Simulation summary

Q: What does r2SCAN give for a Zn atom (bonded to 4 O; 3.66 Å from the defect) at interstitial H (charge -1; as a hydroxyl; nearest metals Ga at 2.6 Å, Ga at 2.6 Å, Zn at 3.1 Å, Zn at 3.1 Å and Zn at 3.2 Å) in amorphous InGaZnO4 (cooled at 3 K/ps) (remark: such values missed their lab check; a learned potential made the glass; metals trap two of the electrons, and in HSE06 such forms are almost never as stable as charge +1; includes a lasting rearrangement of the glass)?
A: The QCC C_Q for Zn-67 is 8.9 MHz and the EFG asymmetry parameter η is 0.80.